Computed values

MoFePt2 (Pmmm) | GGA-PBEsol | mean density of states in a window of roughly ±0.4 eV centred on E<sub>F</sub> 0.859 states/eV per atom | maximum atom-resolved spin moment 2.632 μ_B
PtNiSi<sub>2</sub> (Pmc2<sub>1</sub>, orthorhombic), +2.4% equibiaxial strain in (010) | GGA-PBE (remark: doubtful: the average over energy may be far from the value at the Fermi level itself, and can even change the other way) | mean density of states in a window of roughly ±0.4 eV centred on E<sub>F</sub> 0.280 states/eV per atom
NbMo<sub>5</sub>N<sub>6</sub> (C2/m, monoclinic), +1.5% [001] uniaxial strain | GGA-PBEsol | mean density of states in a window of roughly ±0.4 eV centred on E<sub>F</sub> 0.444 states/eV per atom | strain-induced change in total energy 4.416 meV per atom | uniaxial stress σ (positive in tension) 9.460 GPa
NbW<sub>3</sub>S<sub>8</sub> (Pmm2, orthorhombic), sheared by +2.25% between the [100] and [001] axes | PBE+D3(BJ) | mean density of states in a window of roughly ±0.4 eV centred on E<sub>F</sub> 0.230 states/eV per atom | strain-induced change in total energy 2.469 meV per atom | shear stress σ<sub>s</sub> 2.018 GPa
SrCaIr3O8 (R3m) | revPBE (remark: doubtful: the average over energy may be far from the value at the Fermi level itself, and can even change the other way) | mean density of states in a window of roughly ±0.4 eV centred on E<sub>F</sub> 0.467 states/eV per atom
Ti<sub>3</sub>VO<sub>8</sub> (P-4m2, tetragonal), under an applied pressure of 2.5 GPa | RPBE | mean density of states in a window of roughly ±0.4 eV centred on E<sub>F</sub> 0.236 states/eV per atom | electron spin polarization in an energy window around E<sub>F</sub> 93.10 % | maximum atom-resolved spin moment 0.969 μ_B
CuPdOSe (Cm, monoclinic) | r²SCAN | mean density of states in a window of roughly ±0.4 eV centred on E<sub>F</sub> 0.567 states/eV per atom
MoReS<sub>3</sub>Se (Pmm2, orthorhombic), +1.6% [010] uniaxial strain | optB88-vdW | mean density of states in a window of roughly ±0.4 eV centred on E<sub>F</sub> 0.439 states/eV per atom
Zr<sub>2</sub>NbN<sub>3</sub> (Fmmm, orthorhombic) | TPSS | mean density of states in a window of roughly ±0.4 eV centred on E<sub>F</sub> 0.403 states/eV per atom
Lu<sub>2</sub>CuGa<sub>8</sub> (P4/mmm, tetragonal) | r²SCAN | mean density of states in a window of roughly ±0.4 eV centred on E<sub>F</sub> 0.340 states/eV per atom | Voigt–Reuss–Hill shear modulus 38.80 GPa | Hill Young's modulus E<sub>H</sub> 100.3 GPa | C<sub>11</sub> 133.3 GPa | C<sub>12</sub> 49.75 GPa | C<sub>13</sub> 54.14 GPa
Ba<sub>2</sub>LaCu<sub>3</sub>O<sub>7</sub> (Pmmm, orthorhombic), -0.8% equibiaxial strain in (001) | GGA-PBEsol (remark: doubtful) | mean density of states in a window of roughly ±0.4 eV centred on E<sub>F</sub> 0.341 states/eV per atom
TlNb4O5F (P4/mmm) | GGA-PBEsol | mean density of states in a window of roughly ±0.4 eV centred on E<sub>F</sub> 0.244 states/eV per atom
V<sub>2</sub>O<sub>5</sub> (Pmma, orthorhombic), lattice parameters set to Ta<sub>2</sub>O<sub>5</sub> values | GGA-PBE | mean density of states in a window of roughly ±0.4 eV centred on E<sub>F</sub> 0.242 states/eV per atom
B<sub>4</sub>Ge (R-3m, rhombohedral) | r²SCAN | mean density of states in a window of roughly ±0.4 eV centred on E<sub>F</sub> 0.037 states/eV per atom
La<sub>2</sub>BiSb<sub>3</sub> (Aem2, orthorhombic), -2% equibiaxial strain in (001) | LDA (remark: doubtful) | mean density of states in a window of roughly ±0.4 eV centred on E<sub>F</sub> 0.416 states/eV per atom
1T-FeI<sub>2</sub>, under uniaxial strain of +2% in the [11-20] direction, other dimensions fixed | rev-vdW-DF2 | mean density of states in a window of roughly ±0.4 eV centred on E<sub>F</sub> 1.053 states/eV per atom | maximum atom-resolved spin moment 3.348 μ_B | strain-induced change in total energy 2.190 meV per atom | uniaxial stress σ (positive in tension) 1.060 GPa [lab value: unstrained FeI2 (CdI2 type, P-3m1): ordered moment 3.7 μB (for Fe)]
NbWSe<sub>4</sub> (P-3m1, trigonal) | SCAN | mean density of states in a window of roughly ±0.4 eV centred on E<sub>F</sub> 0.369 states/eV per atom
Zr<sub>6</sub>CN<sub>5</sub> (C2/m, monoclinic), +1.5% equibiaxial strain in (010) | LDA (VWN) | mean density of states in a window of roughly ±0.4 eV centred on E<sub>F</sub> 0.307 states/eV per atom
Li<sub>2</sub>CuS<sub>2</sub> (P-4m2, tetragonal), ordering with P-4m2 symmetry, 33% of pairs unlike | PBE+D3(BJ) (remark: doubtful) | mean density of states in a window of roughly ±0.4 eV centred on E<sub>F</sub> 0.598 states/eV per atom
Ba<sub>2</sub>CuWO<sub>6</sub> (P4/mmm, tetragonal), ordering with P4/mmm symmetry, 33% of pairs unlike | GGA-PBEsol (remark: doubtful) | mean density of states in a window of roughly ±0.4 eV centred on E<sub>F</sub> 0.141 states/eV per atom | ΔE relative to the Fm-3m configuration 32.11 meV per atom
MoRuN<sub>2</sub> (P-3m1, trigonal) | GGA-PBEsol (remark: doubtful: the cells may differ in a second way, such as a distortion that only some of them made, so their differences needn't come from the stated change) | mean density of states in a window of roughly ±0.4 eV centred on E<sub>F</sub> 0.752 states/eV per atom
Cd6S5Se (P-3m1) | LDA (remark: doubtful) | mean density of states in a window of roughly ±0.4 eV centred on E<sub>F</sub> 0.117 states/eV per atom
Hf3Nb3Al2C4 (P-3m1) | LDA | mean density of states in a window of roughly ±0.4 eV centred on E<sub>F</sub> 0.321 states/eV per atom
ordered NbMoS<sub>0.5</sub>Se<sub>3.5</sub> (P3m1, trigonal) | r2SCAN+rVV10 | mean density of states in a window of roughly ±0.4 eV centred on E<sub>F</sub> 0.365 states/eV per atom
Lu<sub>2</sub>CoAl<sub>8</sub> (P4/mmm, tetragonal), sheared by +0.75% between the [100] and [001] axes | GGA-PBE | mean density of states in a window of roughly ±0.4 eV centred on E<sub>F</sub> 0.316 states/eV per atom
NbV<sub>3</sub>O<sub>8</sub> (Cmmm, orthorhombic) | SCAN | mean density of states in a window of roughly ±0.4 eV centred on E<sub>F</sub> 0.371 states/eV per atom | electron spin polarization in an energy window around E<sub>F</sub> 99.94 % | maximum atom-resolved spin moment 1.379 μ_B
CrVO4-type PVO<sub>4</sub> (Cmcm, orthorhombic), ferromagnetic | GGA-PBEsol (remark: doubtful) | mean density of states in a window of roughly ±0.4 eV centred on E<sub>F</sub> 0.451 states/eV per atom | electron spin polarization in an energy window around E<sub>F</sub> 99.96 %
Mo3TaS8 (P-6m2) | GFN1-xTB (tight binding) (remark: doubtful: it relaxed to a cell whose proportions differ from the given one's by over 8%) | mean density of states in a window of roughly ±0.4 eV centred on E<sub>F</sub> 0.215 states/eV per atom
Hf6TaNbC8 (C2/m), -4.5% biaxial strain in the (001) plane | r²SCAN | mean density of states in a window of roughly ±0.4 eV centred on E<sub>F</sub> 0.204 states/eV per atom | average in-plane normal stress (+ tensile, − compressive) -31.94 GPa
CrSeO<sub>6</sub> (Pmma, orthorhombic) | r²SCAN (remark: doubtful) | mean density of states in a window of roughly ±0.4 eV centred on E<sub>F</sub> 0.318 states/eV per atom
NbTi<sub>2</sub>W<sub>3</sub>N<sub>6</sub> (P3m1, trigonal) | RPBE | mean density of states in a window of roughly ±0.4 eV centred on E<sub>F</sub> 0.425 states/eV per atom
RuCo<sub>2</sub>NiSi<sub>8</sub> (R3m, rhombohedral), -1% [0001] uniaxial strain | GGA-PBEsol | mean density of states in a window of roughly ±0.4 eV centred on E<sub>F</sub> 0.326 states/eV per atom